| Formula | Symmetry | Case | Functional | Remark | Result | expt. |
|---|---|---|---|---|---|---|
| CdGa2GeN4 | I-4 | +1.5% biaxial strain in the (001) plane | HSE06@PBE | - | calculated band gap 2.01 eV | - |
| InS | - | sheet, +0.75% uniaxial strain in its plane, at right angles to a shortest lattice vector | PBE | - | energy relative to the unstrained cell 0.280 meV/atom; uniaxial stress, positive in tension 0.391 N/m | - |
| Gd2Fe14Al3 | R-3m | - | PBE+U | - | largest spin moment on one atom 7.060 μB | - |
| Ga2BAs3 | P3m1 | - | PET-OMAD-S+D3(BJ) (machine-learned potential) | - | volume 19.0 Å³ per atom | - |
| ordered Hf0.6Zr0.4N | R-3m | - | MACE-MPA-0 (machine-learned potential) | - | shear modulus (Hill average) 130.5 GPa; Young's modulus (Hill average) 335.9 GPa; elastic constant C11 434.9 GPa; elastic constant C12 172.0 GPa; elastic constant C13 191.5 GPa; elastic constant C33 392.7 GPa | - |
| CsRbGe2I6 | Pm | - | PET-MAD-S 1.6 (machine-learned potential) | - | lowest optical phonon at the zone centre (negative if imaginary) 15.17 cm⁻¹ | - |
| TiTaSi2 | R-3m | - | PET-MAD-S 1.6 (machine-learned potential) | - | shear modulus (Hill average) 54.53 GPa; Young's modulus (Hill average) 144.7 GPa; elastic constant C11 215.3 GPa; elastic constant C12 79.32 GPa; elastic constant C13 124.3 GPa; elastic constant C33 167.0 GPa | - |
| KScO2 | R-3m | +3% uniaxial strain along [1-100] | LDA | without LO-TO splitting | highest zone-center phonon frequency 531 cm⁻¹ | - |
| NaAlTe2 | I4/mcm | +4.5% uniaxial strain along [100] | PBEsol | - | mean electron effective mass 0.28 electron masses | - |
| PtNiCu2 | R-3m | - | LAK | doubtful | density of states within about 0.2 eV of the Fermi level 0.602 states/eV per atom | - |
| IrWS | Pmn21 | - | PET-MAD-S 1.6 (machine-learned potential) | doubtful: it relaxed to a cell whose proportions differ from the given one's by over 8% | bulk modulus 190 GPa | - |
| ZrTi2Cr2N5 | R3m | +2% uniaxial strain along [0001] | PBE | - | density of states within about 0.2 eV of the Fermi level 0.356 states/eV per atom; spin polarisation near the Fermi level -21.96 %; largest spin moment on one atom 2.379 μB; energy relative to the unstrained cell 3.495 meV/atom; uniaxial stress, positive in tension 5.992 GPa | - |
| Ru2PtNi | P2/m | - | rev-vdW-DF2 | - | density of states within about 0.2 eV of the Fermi level 1.540 states/eV per atom; mean Fermi velocity 3.043 10⁵ m/s | - |
| delafossite YCuO2 | R-3m | - | HSE06 | - | calculated band gap 3.99 eV | YCuO2 (phase not stated): optical gap 3.5 eV |
| La5Pb3 | P63/mcm | - | PET-OMAD-S (machine-learned potential) | doubtful: it relaxed to a cell whose proportions differ from the given one's by over 8% | volume 33.2 Å³ per atom | - |
| 2H-SiC | P63mc | started as wurtzite | revPBE+D3(BJ) | doubtful: it includes the strain energy of another functional's geometry | energy relative to the R3m structure 4.24 meV/atom | - |